Calculated properties

DFT (r2SCAN) predicts that AlTa₄C₂P (P-6m2) has a total DOS at the Fermi energy calculated with SOC of 0.35 per eV per atom and a SOC-corrected cohesive energy of 7.22 eV/atom.